PbBi2Te4, 2D sheet by LAK -> ionization potential 5.53 eV
CdHgZnSe3(11-20) surface (P3m1), t_film = 8.6 Å by Stillinger-Weber (force field) -> surface energy 0.72 J/m2
BiSbTe3 (R3m), sheet, 2 layers by DFT-LDA (remark: doubtful) -> ionization potential 5.05 eV
HfNbW2C3 (R3m), (11-20) surface, 7.9 Å film by r2SCAN meta-GGA (remark: doubtful: it includes the strain energy of another functional's geometry) -> surface energy 3.02 J/m2
PbFCl-type SrFI, 2D sheet, 1-layer-thick film by HSE06 hybrid DFT -> electron affinity 1.75 eV
In3GaSe4 (Pm), 2D sheet, 2L by PBE+D3(BJ) (remark: doubtful) -> ionization potential 5.51 eV
Sb2SSeI2 (P21/m), substitutional lead impurity at the antimony site (3-fold site), sublattice concentration 1/8 by r²SCAN+rVV10 -> calculated widest gap near the Fermi level 1.692 eV, calculated gap between filled and empty levels 0.000 eV
Zr3Al, (0001)-cut slab, around 10 angstroms thick, outermost zirconium swapped out for sodium by r2SCAN meta-GGA -> calculated band gap 0.00 eV
MgZnSe2 (P3m1), substitutional gallium impurity at the magnesium site, 11.1% Ga substitution by HSE06 hybrid DFT (remark: doubtful) -> net spin moment of the cell 1 μB
Zr2Fe (I4/mcm) by DFT-LDA -> density of states within about 0.2 eV of the Fermi level 1.010 states/eV per atom
K10Au2AsP3 (P3m1) by DFT (PBEsol) -> energy of mixing from K5AuAs2 and K5AuP2 in the P63/mmc structure 0.017 meV/atom
zinc-blende CdS, neutral sulfur vacancy defect, 32-atom supercell, Cd-rich conditions by DFT (PBE) -> formation energy 1.40 eV